| formula | case | method | remark | result |
|---|---|---|---|---|
| As dangling bond (backed by two Ga and one As) near the interface of Al2O3 on As-terminated GaAs(001) | 1.2 Å into the GaAs from interface 1, the upper As-terminated (001) face of GaAs against Al2O3, total charge +1, reaction: As-H + H in a bond of the channel → bare As + H2 | HSE06 hybrid DFT | one path at one site in one model; the bonds that change differ from those named; an end point may not be fully relaxed; not checked against measurements | relative IS energy (reference: neutral dangling bond alone + H2 gas + hole at Ev of GaAs) -0.56 eV; final-state energy relative to the isolated neutral dangling bond, gas-phase H2 and a hole at the GaAs VBM 0.93 eV |
| dangling bond of As3≡Ga• type near the GaAs(110)/HfO2 interface | 1.0 Å into the GaAs from interface 2, the lower (110) face of GaAs against HfO2, total charge +1, reaction: Ga-H + H on an anion → bare Ga + H2 | HSE06 hybrid DFT | one path at one site in one model; the reactants have a lower arrangement; not checked against measurements | relative IS energy (reference: neutral dangling bond alone + H2 gas + hole at Ev of GaAs) -0.50 eV |